Calculated properties

Q: What does DFT-r2SCAN give for Mg3Cu2In (space group P4/mmm)?
A: The density is 4.920 g/cm³ and the mean nearest-neighbour distance is 2.767 Å.

Q: What does DFT-HSE06 give for CsAsN$_{2}$ (space group Fd$\bar{3}$m)?
A: The density is 5.911 g/cm³, the mean nearest-neighbour distance is 2.153 Å, the lattice parameter along the a axis is 8.093 Å and the average nearest-neighbor distance at the 4-coordinate As site is 1.752 Å.

Task: estimate the DFT-r2SCAN result for TiTaMoAl (space group Cmm2).
Answer: density 8.920 g/cm³, mean nearest-neighbour distance 2.750 Å and mean bond length at the Ta site for 14-fold coordination 2.962 Å

Task: estimate the DFT-HSE06 result for Y$_{2}$Sc$_{2}$AlN$_{5}$ (space group Immm).
Answer: density 4.975 g/cm³, mean nearest-neighbour distance 2.224 Å, lattice parameter along the a axis 3.233 Å, b-axis lattice constant 4.649 Å, unit-cell parameter c 16.20 Å and average nearest-neighbor distance at the 6-coordinate Al site 2.243 Å

Q: What does DFT-r2SCAN give for ZrPd4Pt4 (space group Cm)?
A: The density is 15.40 g/cm³, the mean nearest-neighbour distance is 2.789 Å, the lattice parameter along the a axis is 11.87 Å, the b-axis lattice constant is 3.969 Å, the unit-cell parameter c is 8.392 Å and the lattice parameter β (conventional cell) is 134.9 degrees.

Q: What does DFT-r2SCAN give for ordered Ba$_{2}$Sb$_{0.5}$As$_{0.5}$ (space group Cmcm)?
A: The density is 5.029 g/cm³, the mean nearest-neighbour distance is 3.456 Å, the lattice parameter along the a axis is 7.285 Å, the b-axis lattice constant is 18.48 Å, the unit-cell parameter c is 7.317 Å and the mean bond length at the As site for 9-fold coordination is 3.623 Å.

Task: estimate the DFT-r2SCAN result for Sc$_{3}$PdGa$_{5}$ (space group P$\bar{6}$2m).
Answer: density 6.272 g/cm³, mean nearest-neighbour distance 2.642 Å, lattice parameter along the a axis 6.621 Å, unit-cell parameter c 4.114 Å and average nearest-neighbor distance at the 9-coordinate Pd site 2.683 Å

Q: What does DFT-r2SCAN give for TaZr$_{2}$W$_{3}$C$_{3}$ (space group P3m1)?
A: The density is 12.58 g/cm³, the mean nearest-neighbour distance is 2.176 Å, the lattice parameter along the a axis is 3.126 Å, the unit-cell parameter c is 14.83 Å and the average nearest-neighbor distance at the 3-coordinate Zr site is 2.284 Å.

Task: estimate the DFT-r2SCAN result for Ca$_{3}$Te$_{2}$Se (space group Immm).
Answer: density 4.146 g/cm³, mean nearest-neighbour distance 3.069 Å, lattice parameter along the a axis 4.393 Å, b-axis lattice constant 6.256 Å, unit-cell parameter c 13.25 Å and average nearest-neighbor distance at the 6-coordinate Ca site 3.121 Å

Task: estimate the DFT-r2SCAN result for ordered Ga$_{0.5}$Al$_{0.5}$Sb (space group R3m).
Answer: density 4.830 g/cm³, mean nearest-neighbour distance 2.664 Å, lattice parameter along the a axis 4.358 Å, unit-cell parameter c 21.33 Å and shortest Ga nearest-neighbor distance 2.661 Å

Task: estimate the DFT-r2SCAN result for In3Ga2AlN6 (space group Pmm2).
Answer: density 6.253 g/cm³, mean nearest-neighbour distance 2.015 Å, lattice parameter along the a axis 3.326 Å, b-axis lattice constant 3.326 Å, unit-cell parameter c 14.28 Å and average nearest-neighbor distance at the 4-coordinate N site 2.049 Å

Task: estimate the DFT-r2SCAN result for Sn$_{5}$C (space group I$\bar{4}$m2).
Answer: density 5.963 g/cm³, mean nearest-neighbour distance 2.572 Å, lattice parameter along the a axis 4.228 Å, unit-cell parameter c 18.87 Å and average nearest-neighbor distance at the 4-coordinate Sn site 2.705 Å

Q: What does DFT-HSE06 give for Ca$_{2}$ScIO$_{6}$ (space group R3)?
A: The density is 4.372 g/cm³, the mean nearest-neighbour distance is 2.067 Å, the lattice parameter along the a axis is 5.721 Å, the unit-cell parameter c is 13.99 Å and the average nearest-neighbor distance at the 3-coordinate Sc site is 2.036 Å.

Q: What does DFT-r2SCAN give for Sn$_{4}$Ge$_{3}$PbSi$_{2}$ (space group R3m)?
A: The density is 5.512 g/cm³, the mean nearest-neighbour distance is 2.625 Å, the lattice parameter along the a axis is 4.324 Å, the unit-cell parameter c is 53.35 Å, the mean bond length at the Si site for 4-fold coordination is 2.619 Å and the mean bond length at the Pb site for 4-fold coordination is 2.686 Å.

Q: What does r2SCAN+rVV10 give for PbAs2S4 (space group R-3m)?
A: The density is 5.285 g/cm³, the mean nearest-neighbour distance is 2.623 Å, the lattice parameter along the a axis is 3.744 Å, the unit-cell parameter c is 37.69 Å and the average nearest-neighbor distance at the 6-coordinate As site is 2.611 Å.
As measured, PbAs2S4 (sartorite, P21/c) has a density of 5.05 g/cm³ (measured specific gravity).

Q: What does DFT-r2SCAN give for Ga$_{3}$AlN$_{3}$Sb (space group R3m)?
A: The density is 5.611 g/cm³, the mean nearest-neighbour distance is 2.053 Å, the lattice parameter along the a axis is 6.901 Å, the unit-cell parameter c is 8.610 Å and the average nearest-neighbor distance at the 4-coordinate Sb site is 2.418 Å.

Task: estimate the DFT-r2SCAN result for V2PdGa (space group P4/mmm).
Answer: density 8.381 g/cm³, mean nearest-neighbour distance 2.552 Å, lattice parameter along the a axis 3.609 Å, unit-cell parameter c 4.228 Å and average nearest-neighbor distance at the 12-coordinate Pd site 2.704 Å

Task: estimate the DFT-r2SCAN result for Pb3SnTe4 (space group R-3m).
Answer: density 7.581 g/cm³, mean nearest-neighbour distance 3.238 Å, lattice parameter along the a axis 4.590 Å, unit-cell parameter c 45.04 Å and average nearest-neighbor distance at the 6-coordinate Te site 3.248 Å

Q: What does DFT-HSE06 give for BiAg2GaS4 (space group I-4)?
A: The density is 5.166 g/cm³, the mean nearest-neighbour distance is 2.418 Å, the lattice parameter along the a axis is 5.883 Å, the unit-cell parameter c is 11.57 Å and the average nearest-neighbor distance at the 4-coordinate Bi site is 2.700 Å.

Q: What does DFT-HSE06 give for ordered CsSr$_{0.5}$Ca$_{0.5}$I$_{3}$ (space group Fm$\bar{3}$m)?
A: The density is 3.794 g/cm³, the mean nearest-neighbour distance is 3.386 Å, the lattice parameter along the a axis is 12.64 Å and the average nearest-neighbor distance at the 2-coordinate I site is 3.161 Å.

Task: estimate the DFT-r2SCAN result for BaMg$_{4}$Pb$_{2}$Si (space group P4/mmm).
Answer: density 5.178 g/cm³, mean nearest-neighbour distance 2.975 Å, lattice parameter along the a axis 4.774 Å, unit-cell parameter c 9.526 Å and average nearest-neighbor distance at the 5-coordinate Pb site 2.943 Å

Task: estimate the DFT-r2SCAN result for In$_{4}$NSb$_{2}$As (space group Pm).
Answer: density 5.987 g/cm³, mean nearest-neighbour distance 2.459 Å, lattice parameter along the a axis 5.953 Å, b-axis lattice constant 4.245 Å, unit-cell parameter c 8.689 Å and lattice parameter β (conventional cell) 90.27 degrees

Task: estimate the DFT-HSE06 result for KMg$_{4}$P$_{3}$ (space group R$\bar{3}$m).
Answer: density 2.044 g/cm³, mean nearest-neighbour distance 2.625 Å, lattice parameter along the a axis 4.277 Å, unit-cell parameter c 35.26 Å and average first-shell bond length around the P site 2.647 Å

Q: What does DFT-r2SCAN give for IrNiGe$_{2}$ (space group Pmc2$_{1}$)?
A: The density is 11.36 g/cm³, the mean nearest-neighbour distance is 2.390 Å, the lattice parameter along the a axis is 3.524 Å, the b-axis lattice constant is 6.027 Å, the unit-cell parameter c is 5.455 Å and the average nearest-neighbor distance at the 10-coordinate Ir site is 2.661 Å.